{"formula": "initially bare ZrN(100), after adsorbing 1.2 Br per nm²", "case": "0.84 nm² cell", "xc": "r2SCAN+rVV10", "remark": "from a provisional projection", "mean Br-Zr ICOHP (added Br bonded to 1 Zr) [eV]": -3.77, "mean Br-Zr bond order ICOBI (added Br bonded to 1 Zr)": 0.66}